Calculated properties

crystal, case, method, remark, result
CO* on Al/Co-terminated CoAl(110), surface cell area 0.91 nm², optB88-vdW//rev-vdW-DF2, not checked against measurements, "E_ads per adsorbate at 1.1 nm⁻² (average, negative = bound) -2.23 eV; E_ads per adsorbate at 6.6 nm⁻² (average, negative = bound) -2.16 eV; E_ads per adsorbate at 8.8 nm⁻² (average, negative = bound) -2.04 eV; E_ads per adsorbate at 9.9 nm⁻² (average, negative = bound) -1.85 eV; E_ads per adsorbate at 11.0 nm⁻² (average, negative = bound) -1.69 eV; E_ads per adsorbate at 13.2 nm⁻² (average, negative = bound) -1.44 eV"
layer of CO adsorbates on the mixed Sc–Si termination of ScSi(010) (axis convention c < a < b), surface cell area 1.16 nm², optB88-vdW//rev-vdW-DF2, not checked against measurements; the surface itself rearranges, "E_ads per adsorbate at 10.3 nm⁻² (average, negative = bound) -1.13 eV"
CH3* on Si-terminated IrSi(011) (axis setting b < a < c), surface cell area 1.57 nm², rev-vdW-DF2, not checked against measurements, "E_ads per adsorbate at 10.2 nm⁻² (average, negative = bound) -2.15 eV"
an adlayer of PhEt on Mo(110), "1.75 nm² cell, PhEt: ethylbenzene", RPBE//rev-vdW-DF2, "not checked against measurements; a forced packing, past saturation", "E_ads per adsorbate at 2.9 nm⁻² (average, negative = bound) 0.14 eV"